With DFT-r2SCAN, we obtain for B GB diffusion in bcc Mo (along the Σ3(111)[1-10] STGB) (remark: this method missed its lab check) an activation enthalpy of diffusion in the [1-10] direction, including any defect formation enthalpy of 1.87 eV, an activation enthalpy of diffusion in the [11-2] direction, including any defect formation enthalpy of 1.91 eV, an activation energy difference relative to bulk diffusion, along the easiest direction of 0.58 eV and a ΔQ + E_seg for the direction of lowest activation energy, with ΔQ = Q_gb − Q_bulk of -2.26 eV.

Calculations on boundary self-diffusion in fcc Rh along the Σ5 (310)[001] STGB with DFT-r2SCAN (remark: this method missed its lab check) yield an activation enthalpy of diffusion in the [001] direction, including any defect formation enthalpy of 1.37 eV, an activation enthalpy of diffusion in the [1-30] direction, including any defect formation enthalpy of 1.32 eV and an activation energy difference relative to bulk diffusion, along the easiest direction of -2.38 eV.

With DFT-PBEsol, we obtain for self-diffusion in bulk Cu (remark: the same calculation in r2SCAN missed its lab check) a Q_d, including any defect formation of 2.07 eV.

With DFT-r2SCAN, we obtain for Al self-diffusion along the Σ13 (510)[001] symmetric tilt grain boundary in fcc Al (remark: this method missed its lab check) an activation enthalpy of diffusion in the [001] direction, including any defect formation enthalpy of 0.20 eV, an activation enthalpy of diffusion in the [1-50] direction, including any defect formation enthalpy of 1.15 eV and an activation energy difference relative to bulk diffusion, along the easiest direction of -1.32 eV.